Q: What does LDA+SOC give for URuB4(010) surface (No. 65) (14.0 Å thick layer)?
A: The DOS within ~0.2 eV of EF is 1.053 states/eV per atom.

Task: estimate the rev-vdW-DF2 result for a (100) slab of La2Pd2Sn (approximately 12 Å thick, indexed in the unit cell of the ordered structure).
Answer: DOS within ~0.2 eV of EF 0.545 states/eV per atom

Task: estimate the GGA-PBEsol result for the (110) surface of Nb4Ru (C2/m) (12.7 Å film).
Answer: DOS within ~0.2 eV of EF 1.021 states/eV per atom

Task: estimate the HISS result for CoGe (No. 62).
Answer: DOS within ~0.2 eV of EF 0.430 states/eV per atom

Task: estimate the LDA result for the (100) surface of Y3Ir (Pnma) (3.6 Å film).
Answer: DOS within ~0.2 eV of EF 1.376 states/eV per atom

Task: estimate the HSE result for La2RhPtP2 (No. 187).
Answer: DOS within ~0.2 eV of EF 0.218 states/eV per atom

Task: estimate the vdW-DF3-opt2 result for Y5Sc4Rh4(101) surface (No. 87) (11.8 Å thick layer).
Answer: DOS within ~0.2 eV of EF 0.964 states/eV per atom

Task: estimate the r²SCAN result for Ba2Pt2In (C2/c).
Answer: DOS within ~0.2 eV of EF 0.372 states/eV per atom

Q: What does r²SCAN give for a (100) slab of Na3CrO4 (approximately 10 Å thick, indexed in the unit cell of the ordered structure)?
A: The DOS within ~0.2 eV of EF is 0.378 states/eV per atom, the spin polarization near the Fermi level is 100 % and the maximum atom-resolved spin moment is 1.319 μ_B.

Q: What does r²SCAN give for In2NAs (No. 26)?
A: The DOS within ~0.2 eV of EF is 0.045 states/eV per atom.

Task: estimate the r2SCAN+D4 result for Ag3Cu2 (I4/mmm).
Answer: DOS within ~0.2 eV of EF 0.274 states/eV per atom

Task: estimate the HSE result for YPt2GaGe (No. 129).
Answer: DOS within ~0.2 eV of EF 0.436 states/eV per atom

Task: estimate the r2SCAN+SOC result for BaAuGa(001) surface (No. 198) (10.4 Å thick layer).
Answer: DOS within ~0.2 eV of EF 0.561 states/eV per atom

Task: estimate the GGA-PBEsol result for a (11-20) slab of Sc4Pt2CuZn (~9 Å thick ({110} of the parent cubic lattice), outermost Cu replaced by Au).
Answer: DOS within ~0.2 eV of EF 0.817 states/eV per atom

Task: estimate the r²SCAN result for WIr5Al4(110) surface (No. 123) (8.2 Å thick layer) (remark: doubtful).
Answer: DOS within ~0.2 eV of EF 0.534 states/eV per atom

Task: estimate the r2SCAN+SOC result for the (010) surface of Pt2B (Fddd) (4.3 Å film) (remark: doubtful).
Answer: DOS within ~0.2 eV of EF 0.641 states/eV per atom